gas-phase reaction between SiH(CH3)3 and NH2 yielding Si(CH3)3 and NH3 by abstraction by r2SCAN-D4//ωB97X-D3(BJ) (remark: the same calculation in ωB97M-V missed its lab check on activation energies) => enthalpy of activation at 298 K (doublet pathway, from separated reactants) 0.2 kJ/mol
gas-phase reaction Hf(OH)2Cl2 + H2O → Hf(OH)3Cl + HCl by PBE0-D3(BJ)//ωB97X-D3(BJ) (remark: the same calculation in ωB97M-V missed its lab check on activation energies; the saddle lies below the separated products) => ΔH‡(298 K) relative to separated reactants on the singlet surface 17.9 kJ/mol
gas-phase reaction between BBr3 and GeH3 yielding BBr2 and GeH3Br by abstraction by ωB97M-V//ωB97X-D3(BJ) (remark: this method missed its lab check on activation energies; the saddle lies below the separated products) => enthalpy of activation at 298 K (doublet pathway, from separated reactants) 71.8 kJ/mol
gas-phase reaction ZrCl4 + HBr → ZrBrCl3 + HCl by r2SCAN-D4//ωB97X-D3(BJ) (remark: the same calculation in ωB97M-V missed its lab check on activation energies) => ΔH‡(298 K) relative to separated reactants on the singlet surface 7.6 kJ/mol
gas-phase formation of SiH2Cl2 and GeH3Cl from SiHCl3 and GeH4 via ligand exchange by r2SCAN-D4//ωB97X-D3(BJ) (remark: not checked against measurements) => ΔH‡(298 K) relative to separated reactants on the singlet surface 189.0 kJ/mol
gas-phase ligand exchange Al(CH3)2Cl + Si(CH3)3(N(CH3)2) → Al(N(CH3)2)(CH3)Cl + Si(CH3)4 by ωB97M-V//ωB97X-D3(BJ) (remark: not checked against measurements) => ΔH‡(298 K) relative to separated reactants on the singlet surface 51.6 kJ/mol
gas-phase reaction RuCl2(CO)3 + HI → RuClI(CO)3 + HCl by CCSD(T)//ωB97X-D3(BJ) (remark: the same calculation in ωB97M-V missed its lab check on activation energies; the saddle lies below the separated products; its basis overbinds saddles with such heavy atoms, so the barrier is probably too low) => ΔH‡(298 K) relative to separated reactants on the singlet surface -79.1 kJ/mol
gas-phase abstraction NbH3Cp2 + CH3 → NbH2Cp2 + CH4 by PBE0-D3(BJ)//ωB97X-D3(BJ) (remark: the same calculation in ωB97M-V missed its lab check on activation energies) => enthalpy of activation at 298 K (doublet pathway, from separated reactants) -2.4 kJ/mol
gas-phase oxidative addition of HBr to Ru(C6H6) to form RuH(C6H6)Br by r2SCAN-D4//ωB97X-D3(BJ) (ωB97X-V for some structures) (remark: the same calculation in ωB97M-V missed its lab check on activation energies; spin-contaminated) => ΔH‡(298 K) relative to separated reactants on the singlet surface -29.0 kJ/mol
gas-phase metathesis of MoBr4 with SiH3N(CH3)2 to form Mo(N(CH3)2)Br3 and SiH3Br by r2SCAN-D4//ωB97X-D3(BJ) (remark: not checked against measurements; a lower saddle may exist) => enthalpic barrier at 298 K from infinitely separated reactants along the triplet reaction path 8.5 kJ/mol
gas-phase abstraction Al(N(CH3)2)3 + H → Al(CH3NCH2)(N(CH3)2)2 + H2 by PW6B95-D3(BJ)//ωB97X-D3(BJ) (remark: the same calculation in ωB97M-V missed its lab check on activation energies) => enthalpy of activation at 298 K (doublet pathway, from separated reactants) -0.2 kJ/mol
vapor-phase exchange reaction of SiH(CH3)2(N(CH3)2) with AlH3 producing SiH2(CH3)(N(CH3)2) and AlH2(CH3) by r2SCAN-D4//ωB97X-D3(BJ) (remark: not checked against measurements) => ΔH‡(298 K) relative to separated reactants on the singlet surface 36.7 kJ/mol
gas-phase formation of CoHCl and SiCl(CH3)3 from CoCl2 and SiH(CH3)3 via ligand exchange by PBE0-D3(BJ)//ωB97X-D3(BJ) (remark: not checked against measurements; the saddle lies below the separated products) => H(TS) − H(separated reactants) at 298 K on the quartet path 36.7 kJ/mol
gas-phase formation of AlH2(CH3) and SiH3CH3 from AlH(CH3)2 and SiH4 via ligand exchange by CCSD(T)//ωB97X-D3(BJ) (remark: not checked against measurements) => ΔH‡(298 K) relative to separated reactants on the singlet surface 93.9 kJ/mol
insertion SiH2I2(g) + SiHCl(g) → SiH2ISiHClI(g) by PW6B95-D3(BJ)//ωB97X-D3(BJ) (remark: the same calculation in ωB97M-V missed its lab check on activation energies) => ΔH‡(298 K) relative to separated reactants on the singlet surface -30.8 kJ/mol
gas-phase protolysis Ru(CH3)Cp(CO)2 + HCOOH → Ru(HCOO)(CH3)(CO)2 + CpH by PBE0-D3(BJ)//ωB97X-D3(BJ) (ωB97X-V for some structures) (remark: the same calculation in ωB97M-V missed its lab check on activation energies; part of the path wasn't followed, so the barrier may be higher) => ΔH‡(298 K) relative to separated reactants on the singlet surface 133.9 kJ/mol
gas-phase silylation Sc(Me-amd)Cp2 + Si2H6 → Sc(SiH3)Cp2 + SiH3N(C(CH3)(NCH3))(CH3), Me-amd: N,N'-dimethylacetamidinate by PW6B95-D3(BJ)//ωB97X-D3(BJ) (remark: not checked against measurements; the saddle lies below the separated products; part of the path wasn't followed, so the barrier may be higher) => ΔH‡(298 K) relative to separated reactants on the singlet surface 61.9 kJ/mol
gas-phase reaction Nb(CH3)3Cl2 + HCOOH → Nb(HCOO)(CH3)3Cl + HCl by CCSD(T)//ωB97X-D3(BJ) (remark: the same calculation in ωB97M-V missed its lab check on activation energies; the saddle lies below the separated products; its basis overbinds saddles with such heavy atoms, so the barrier is probably too low) => ΔH‡(298 K) relative to separated reactants on the singlet surface 4.5 kJ/mol
the gas-phase silylation MoCp2Cl2 + SiH4 → Mo(SiH3)CpCl2 + CpH by PBE0-D3(BJ)//ωB97X-D3(BJ) (remark: not checked against measurements) => enthalpic barrier at 298 K from infinitely separated reactants along the triplet reaction path 161.6 kJ/mol
gas-phase silylation Ti(N(CH3)2)2Cl2 + Si2H6 → Ti(N(CH3)2)2(SiH3)Cl + SiH3Cl by r2SCAN-D4//ωB97X-D3(BJ) (remark: not checked against measurements) => ΔH‡(298 K) relative to separated reactants on the singlet surface 162.7 kJ/mol
gas-phase reaction Rh(Me-amd)(CO)2 + Cl2 → Rh(Me-amd)Cl2(CO)2, Me-amd: N,N'-dimethylacetamidinate by r2SCAN-D4//ωB97X-D3(BJ) (remark: the same calculation in ωB97M-V missed its lab check on activation energies; spin-contaminated) => ΔH‡(298 K) relative to separated reactants on the singlet surface 1.8 kJ/mol
gas-phase reaction MoO2BrI + HI → MoO2I2 + HBr by r2SCAN-D4//ωB97X-D3(BJ) (remark: the same calculation in ωB97M-V missed its lab check on activation energies) => ΔH‡(298 K) relative to separated reactants on the singlet surface 44.5 kJ/mol
the gas-phase protolysis Rh(C2H4)2Cp + PH3 → Rh(C2H4)2(PH2) + CpH by ωB97M-V//ωB97X-D3(BJ) (remark: this method missed its lab check on activation energies) => ΔH‡(298 K) relative to separated reactants on the singlet surface 144.6 kJ/mol
gas-phase formation of SnH(CH3)3 and BH2CH3 from Sn(CH3)4 and BH3 via ligand exchange by CCSD(T)//ωB97X-D3(BJ) (remark: not checked against measurements; its basis overbinds saddles with such heavy atoms, so the barrier is probably too low) => ΔH‡(298 K) relative to separated reactants on the singlet surface 20.5 kJ/mol
gas-phase protolysis TiCpCl3 + HI → TiCl3I + CpH by r2SCAN-D4//ωB97X-D3(BJ) (remark: the same calculation in ωB97M-V missed its lab check on activation energies) => ΔH‡(298 K) relative to separated reactants on the singlet surface 127.9 kJ/mol
the gas-phase oxidative addition CoH(PF3)3 + Si2H6 → CoH(SiH3)2(PF3)3 by ωB97M-V//ωB97X-D3(BJ) (remark: this method missed its lab check on activation energies) => ΔH‡(298 K) relative to separated reactants on the singlet surface -23.8 kJ/mol
gas-phase protolysis Ni(CH2CHCH2)Cp + (CH3)2NNH2 → Ni(CH3N(CH3)NH)Cp + CH3CHCH2 by ωB97M-V//ωB97X-D3(BJ) (remark: this method missed its lab check on activation energies) => ΔH‡(298 K) relative to separated reactants on the singlet surface 74.6 kJ/mol
the gas-phase insertion SiCl(CH3)3 + SiHCl → CH3SiHClSiCl(CH3)CH3 by PW6B95-D3(BJ)//ωB97X-D3(BJ) (remark: the same calculation in ωB97M-V missed its lab check on activation energies) => ΔH‡(298 K) relative to separated reactants on the singlet surface 50.6 kJ/mol
gas-phase reaction SiCl(CH3)(OH)2 + H2O → SiCl(OH)3 + CH4 by PW6B95-D3(BJ)//ωB97X-D3(BJ) (remark: the same calculation in ωB97M-V missed its lab check on activation energies; a lower saddle may exist) => ΔH‡(298 K) relative to separated reactants on the singlet surface 151.4 kJ/mol
gas-phase reaction Pt(CH3)2(CO)2 + HI → Pt(CH3)I(CO)2 + CH4 by PBE0-D3(BJ)//ωB97X-D3(BJ) (remark: the same calculation in ωB97M-V missed its lab check on activation energies) => ΔH‡(298 K) relative to separated reactants on the singlet surface 45.2 kJ/mol
the gas-phase protolysis MoCl3I2 + HI → MoCl2I3 + HCl by ωB97M-V//ωB97X-D3(BJ) (remark: this method missed its lab check on activation energies) => enthalpy of activation at 298 K (doublet pathway, from separated reactants) 35.1 kJ/mol
the gas-phase protolysis Si(CH3)2(N(CH3)2)(NH2) + NH3 → Si(CH3)(N(CH3)2)(NH2)2 + CH4 by PBE0-D3(BJ)//ωB97X-D3(BJ) (remark: the same calculation in ωB97M-V missed its lab check on activation energies) => ΔH‡(298 K) relative to separated reactants on the singlet surface 184.6 kJ/mol